When a vacancy of B next to interstitial H in BN in F-43m (charge 0, spin 1, about C3v symmetry, nucleus: B with 4 N at 1.53 to 1.58 Å, 1.53 Å from the atom with the most spin, mean of 6 alike) is calculated with r2SCAN on HSE06 geometries, the ¹¹B nuclear quadrupole coupling eQV_zz/h is -0.37 MHz and the site spin magnetisation (Voronoi-cell integration) is -0.004 electrons.